cubic scandium nitride, +1.5% biaxial strain in the (001) plane
functional: GGA-PBE
lowest optical phonon frequency at Γ (imaginary shown as negative): 235.9 cm-1